Calculated properties

CsSbO₂ (C2/c, No. 15); r2SCAN+rVV10; density 5.16 g/cm³; energy above competing phases -44 meV/atom; cohesive energy 4.00 eV/atom
Ag2Au3S5 (C2/m); r2SCAN meta-GGA; density 7.39 g/cm³; energy above competing phases 6 meV/atom; cohesive energy 3.20 eV/atom
Lu5Pt3 (P63/mcm); r2SCAN meta-GGA; density 13.74 g/cm³; energy above competing phases 27 meV/atom; cohesive energy 5.94 eV/atom; states at Fermi level 0.77 per eV per atom
Sc₃Na₅O₆F₂ (R3̄m, No. 166); r2SCAN meta-GGA; density 3.40 g/cm³; energy above competing phases 2 meV/atom; cohesive energy 5.34 eV/atom
orthorhombic Sb2Se3 (Pnma); r2SCAN+rVV10; density 5.74 g/cm³; energy above competing phases -51 meV/atom; cohesive energy 3.03 eV/atom [measured: density = 5.81 g/cm³ (300 K), cohesive energy = 2.82 eV per atom (heats of formation)]
K2ThS3 (C2/m); r2SCAN+rVV10; density 3.93 g/cm³; energy above competing phases -105 meV/atom; cohesive energy 4.89 eV/atom
Ti₃N₄ (C2/c, No. 15); r2SCAN meta-GGA; density 4.48 g/cm³; cohesive energy 6.36 eV/atom
Bi₃ThLa₂ (Immm, No. 71); r2SCAN+rVV10; density 8.92 g/cm³; cohesive energy 4.90 eV/atom; states at Fermi level 0.39 per eV per atom
Li₂GeF₆ (P3̄1m, No. 162); r2SCAN+rVV10; density 3.91 g/cm³; energy above competing phases 12 meV/atom; cohesive energy 4.40 eV/atom
Ba3PtO (Pnma); r2SCAN+rVV10; density 7.20 g/cm³; energy above competing phases 36 meV/atom; cohesive energy 4.63 eV/atom; states at Fermi level 0.48 per eV per atom
IrTe₂ (P1̄, No. 2); r2SCAN meta-GGA; density 9.84 g/cm³; cohesive energy 4.20 eV/atom; states at Fermi level 0.279 per eV per atom [measured: IrTe2 (P-3m1): density = 10.3 g/cm³ (X-ray density)]
RuDySi (Pnma, No. 62); r2SCAN meta-GGA; density 9.12 g/cm³; energy above competing phases 7 meV/atom; states at Fermi level 0.75 per eV per atom
MAB phase AlMo₂B₂; r2SCAN meta-GGA; density 7.23 g/cm³; energy above competing phases 23 meV/atom; cohesive energy 5.91 eV/atom; states at Fermi level 0.37 per eV per atom
PtLa (Cmcm, No. 63); r2SCAN meta-GGA; density 10.96 g/cm³; energy above competing phases -78 meV/atom; cohesive energy 6.08 eV/atom; states at Fermi level 0.74 per eV per atom
SnCs₂Cl₄ (I4/mmm, No. 139); r2SCAN+rVV10; density 3.37 g/cm³; energy above competing phases 32 meV/atom; cohesive energy 3.34 eV/atom
SrCaPd2 (Fm-3m); r2SCAN meta-GGA; density 6.01 g/cm³; energy above competing phases 70 meV/atom; cohesive energy 3.59 eV/atom; states at Fermi level 0.34 per eV per atom
ZnK₂F₄ (I4/mmm, No. 139); r2SCAN+rVV10; density 3.47 g/cm³; energy above competing phases -3 meV/atom; cohesive energy 3.92 eV/atom
rock-salt LaO (Fm-3m); r2SCAN+rVV10; density 7.62 g/cm³; energy above competing phases -15 meV/atom; cohesive energy 6.67 eV/atom; states at Fermi level 0.51 per eV per atom
ordered RhGa₀.₅Al₀.₅ (Fm3̄m, No. 225); r2SCAN meta-GGA; density 9.41 g/cm³; energy above competing phases 2 meV/atom; cohesive energy 5.27 eV/atom; states at Fermi level 0.25 per eV per atom
AlTlSi₂P₄ (P4̄2m, No. 111); r2SCAN+rVV10; density 3.14 g/cm³; energy above competing phases 368 meV/atom; cohesive energy 3.68 eV/atom
AcOBr (P4/nmm); r2SCAN+D4; density 7.79 g/cm³; energy above competing phases -209 meV/atom [measured: density = 7.9 g/cm³ (tetragonal, 298 K)]
CsCo2Sb2 (I4/mmm), no spin; r2SCAN+rVV10; density 6.55 g/cm³; cohesive energy 3.36 eV/atom; states at Fermi level 0.343 per eV per atom
SnIrMg (F4̄3m, No. 216); r2SCAN meta-GGA; density 9.18 g/cm³; energy above competing phases 11 meV/atom; cohesive energy 4.43 eV/atom; states at Fermi level 0.49 per eV per atom
Zn₂BaO₃ (Pna2₁, No. 33); r2SCAN meta-GGA; density 5.92 g/cm³; energy above competing phases 7 meV/atom; cohesive energy 4.30 eV/atom
PbNi₂Tb₂Sb (P4̄m2, No. 115); r2SCAN meta-GGA; density 9.67 g/cm³; energy above competing phases 9 meV/atom; states at Fermi level 0.78 per eV per atom
Rh₄La₃Ge₄ (I4/mmm, No. 139); r2SCAN meta-GGA; density 8.20 g/cm³; cohesive energy 5.39 eV/atom; states at Fermi level 0.519 per eV per atom [measured: Rh4La3Ge4 (U3Ni4Si4 type, Immm): density = 8.32 g/cm³]
BeTa₂B₃ (Fmmm, No. 69); r2SCAN meta-GGA; density 11.81 g/cm³; energy above competing phases 6 meV/atom; cohesive energy 7.11 eV/atom; states at Fermi level 0.20 per eV per atom
ordered BSe₀.₅S₀.₅ (P3̄m1, No. 164); r2SCAN+D4; density 3.66 g/cm³; energy above competing phases 46 meV/atom
TaGdCa₂O₆ (P2₁/c, No. 14); r2SCAN meta-GGA; density 6.42 g/cm³; energy above competing phases 16 meV/atom; cohesive energy 6.74 eV/atom
Al₇Cu₁₆Nd₆ (Fm3̄m, No. 225); r2SCAN meta-GGA; density 7.05 g/cm³; energy above competing phases 38 meV/atom; states at Fermi level 0.56 per eV per atom
Na3SbO4 (P2/c); r2SCAN meta-GGA; density 4.36 g/cm³; energy above competing phases -101 meV/atom; cohesive energy 3.97 eV/atom
SrCsF₃ (R3̄c, No. 167); r2SCAN meta-GGA; density 4.30 g/cm³; energy above competing phases 15 meV/atom; cohesive energy 4.69 eV/atom